Calculated properties

At the HSE level, SrPdF6 (No. 148) shows a calculated band gap Eg of 4.5 eV.
According to r2SCAN+U+rVV10, Ba2NiF6 (No. 139) has a shear modulus μ of 37 GPa and a modulus of elasticity in tension of 95 GPa.
According to r²SCAN, WIrSi (No. 62) has a site magnetic moment (max.) of 0.35 Bohr magnetons, a magnetization of 0.00 T, an absolute value of the spin polarization at EF of 0.00 % and a magnetic energy difference ΔE = E_other − EFM (lowest-energy other order) of -17 meV per magnetic atom.
According to r2SCANh, Cs8Sn7PoI8O48 (C2) has a cell volume per atom of 19 Å^3/atom.
According to r²SCAN, MgAuAl (No. 216) has a cell volume per atom of 20 Å^3/atom.
According to HSE06+D3, HgHSF (P21/m) has a net spin moment of 0.0 μB/atom.
According to r2SCANh, NiGe2F6 (No. 205) has a cell volume per atom of 16 Å^3/atom.
According to HSE, Ca2PbSnTe4 (R-3m) has a calculated minimum direct band gap of 1.73 eV and a calculated energy gap including spin-orbit interaction of 1.11 eV.
According to r²SCAN, CaAcAlHfO6 (P21) has a density ρ of 7.71 g cm⁻³ and a cohesive energy (E_coh) of 6.85 eV/atom.
According to r2SCAN+rVV10, Rb2SnTe4 (No. 2) has a ΔEf of -0.7 eV/atom.
According to r²SCAN, Mg4Ag11Be (No. 38) has a ΔEf of -0.1 eV/atom.
According to HSE, ZnAl2P2S (No. 156) has a HSE06 density-of-states hole mass mdh of 1.07 m_e, a p-type Fermi surface complexity factor calculated with the HSE06 hybrid functional of 1.6, a HSE06 hole effective mass along the lightest direction of 0.57 m_e, a maximum effective mass of holes over all directions with the HSE06 hybrid functional of 3.31 m_e, a min[E_VB1(k) − E_VB2(k)] for the top two valence bands near the VBM (HSE06) of 0.04 eV and an assured p-type complexity factor at the HSE06 level of 1.6.
At the r2SCAN+U+rVV10 level, CuMg2O3 (No. 129) shows a cell volume per atom of 9 Å^3/atom.
At the HSE06+D3 level, Sb2Se3 (No. 62) shows a calculated minimum direct band gap of 1.36 eV, a calculated energy gap including spin-orbit interaction of 1.23 eV, a density ρ of 6.22 g cm⁻³ and an energy relative to competing phases of -53 meV atom⁻¹. When Sb2Se3 (Pnma) is measured, the smallest direct gap is 1.22 eV, the band gap is 1.2 eV (orthorhombic, 0 K, approximate) and the density is 5.8 g/cm³ (orthorhombic).
At the r2SCAN+rVV10 level, ordered AgBiSe0.5S1.5 (No. 44) shows a net spin moment of 0.0 μB/atom.
At the r²SCAN level, Zr4N5 (No. 166) shows a shear modulus μ of 94 GPa and a modulus of elasticity in tension of 246 GPa.